| Crystal | Space group | System | Functional | Result | experiment |
|---|---|---|---|---|---|
| 4H-zinc(II) sulfide | #186 | initial structure: P63mc | PBE | frequency of the lowest Γ-point optical mode (negative values denote imaginary frequencies) 53.79 cm^-1; ⟨ε_∞⟩ 5.886; polarization-averaged long-wavelength refractive index 2.426; birefringence Δn (n_e − n_o) 0.010 | ZnS (phase not stated): electronic permittivity 5.13 (square of refractive index), refractive index 2.35 (visible to near-IR); ZnS (wurtzite, P63mc): size of the birefringence 0.004 (single crystal, at 1400 nm) |
| CaC2-type strontium dicarbide | - | [001] axis strained uniaxially by +3% | PET-OMat-S (machine-learned potential) | frequency of the lowest Γ-point optical mode (negative values denote imaginary frequencies) 175.9 cm^-1 | - |
| SnSiO4 | Cmmm | -1.5% biaxial strain in the (001) plane, other dimensions held | PET-MAD-S 1.6 (machine-learned potential) | frequency of the lowest Γ-point optical mode (negative values denote imaginary frequencies) 134.7 cm^-1 | - |
| NbMo₂Se₄ | #12 | - | SevenNet-l3i5 (machine-learned potential) | frequency of the lowest Γ-point optical mode (negative values denote imaginary frequencies) -37.14 cm^-1 | - |
| VW₄C₅ | #187 | - | MACE-MPA-0 (machine-learned potential) | frequency of the lowest Γ-point optical mode (negative values denote imaginary frequencies) 79.60 cm^-1 | - |
| Cd₃SSeTe | #156 | - | Stillinger-Weber (force field) | frequency of the lowest Γ-point optical mode (negative values denote imaginary frequencies) 54.35 cm^-1 | - |
| WC-type molybdenum monophosphide | - | - | PET-OMat-S (machine-learned potential) | frequency of the lowest Γ-point optical mode (negative values denote imaginary frequencies) 370.8 cm^-1 | - |
| Sc3BSn | Pm-3m | +1% uniaxial strain along [111] | PBE | frequency of the lowest Γ-point optical mode (negative values denote imaginary frequencies) 118.7 cm^-1 | - |
| LiBiCl6 | R-3 | - | PBEsol | frequency of the lowest Γ-point optical mode (negative values denote imaginary frequencies) 66.96 cm^-1 | - |
| NbSi4C5 | P3m1 | - | GFN1-xTB (tight binding) | frequency of the lowest Γ-point optical mode (negative values denote imaginary frequencies) 78.71 cm^-1 | - |
| HfZrPdP | #11 | - | MACE-MPA-0 (machine-learned potential) | frequency of the lowest Γ-point optical mode (negative values denote imaginary frequencies) 76.53 cm^-1 | - |
| WMoS₂Te₂ | #156 | +4.5% isotropic strain within the (0001) plane | PBE+D3(BJ) | frequency of the lowest Γ-point optical mode (negative values denote imaginary frequencies) 28.13 cm^-1 | - |